Na2LiClBr2 (P3m1)
functional: DFT (PBEsol)
calculated smallest direct gap: 4.133 eV

WReS$_3$Te (P2$_1$/m, #11)
functional: DFT (r2SCAN)
D(E) averaged from about 0.4 eV below to about 0.4 eV above E$_F$: 0.359 states/eV per atom